At the r²SCAN+rVV10 on r²SCAN geometries level, an Ni atom dissolved interstitially in amorphous Y$_{2}$Si$_{2}$O$_{7}$ (E$_{F}$ at midgap) (remark: not checked against measurements; a learned potential made the glass) shows a most stable charge state of 1 e.
At the r²SCAN level, an extra Mo atom in amorphous GeS2 (Fermi level at mid-gap) (remark: not checked against measurements; a learned potential made the glass; no lower charge was tried; the guest binds to a flaw of the glass in some cells) shows a most stable charge state of 0.00 e.
According to DD-PBE0 on r²SCAN geometries, an W atom dissolved interstitially in amorphous Zr$_{2}$Al$_{2}$O$_{7}$ (E$_{F}$ at midgap) (remark: not checked against measurements; a learned potential made the glass) has a most stable charge state of 5 e.
At the DD-PBE0 on r²SCAN geometries level, an interstitial W atom in a-SiC:H with 42% H (E$_{F}$ at midgap) (remark: not checked against measurements; the glass is a bond-switching model; no lower charge was tried) shows a most stable charge state of 0.00 e.
According to HSE06 on r²SCAN geometries, Sn on Si's site at the Si core of the Lomer edge dislocation in SiC (F-43m) (Burgers vector 1/2⟨110⟩, line along ⟨110⟩, glide plane (001), core structure: 5/7 ring, one defect per 12.3 Å of line) (remark: not checked against measurements; the crystal between the cell's cores is strongly sheared) has a most stable charge state (at the core, Fermi level at mid-gap) of 0.00 e and a most stable charge state (in the bulk, Fermi level at mid-gap) of 0.00 e.
At the HSE06 on r²SCAN geometries level, the Ga vacancy at the As core of the Lomer dislocation in cubic gallium arsenide (GaAs) (No. 216) (Burgers vector 1/2⟨110⟩, line along ⟨110⟩, glide plane (001), core structure: 5/7 ring, one defect per 16.0 Å of line) (remark: not checked against measurements; the crystal between the cell's cores is strongly sheared) shows a most stable charge state (at the core, Fermi level 47% of the way up the gap) of -1 e, a most stable charge state (in the bulk, Fermi level 47% of the way up the gap) of -2 e, a transition level above the bulk valence band (+3/+1, in the bulk) of 0.19 eV, a transition level above the bulk valence band (+1/-2, in the bulk) of 0.51 eV and a transition level above the bulk valence band (-2/-3, in the bulk) of 0.71 eV.
At the HSE06 on r²SCAN geometries level, carbon on the indium sublattice at the P-core 90° Shockley partial dislocation in cubic indium phosphide (InP) (No. 216) (Burgers vector 1/6⟨112⟩, line along ⟨110⟩, glide plane (111), core structure: glide set, with the double-period reconstruction, one defect per 16.7 Å of line) (remark: not checked against measurements) shows a most stable charge state (at the core, Fermi level at mid-gap) of 0.00 e, a most stable charge state (in the bulk, Fermi level at mid-gap) of 1 e, a transition level above the bulk valence band (0/-1, at the core) of 0.74 eV, a transition level above the bulk valence band (+1/0, in the bulk) of 1.07 eV and a transition level above the bulk valence band (0/-1, in the bulk) of 1.28 eV.
According to r²SCAN+rVV10 on r²SCAN geometries, an Zn atom dissolved interstitially in amorphous Zr$_{2}$Al$_{2}$O$_{7}$ (E$_{F}$ at midgap) (remark: not checked against measurements; a learned potential made the glass) has a most stable charge state of 2 e.